Calculated properties

Formula  Space group  Method  Result
SnO  Pmn21  r²SCAN+rVV10  single-crystal elastic constant C44 17.9 GPa; single-crystal elastic constant C55 28.9 GPa; single-crystal elastic constant C66 7.0 GPa
KLi2Pu2O7  C2/m  r2SCAN meta-GGA  energy above the hull (EAH) 91 meV atom⁻¹; E_coh 5.12 eV/atom; mass per unit volume 6.72 g/cm^3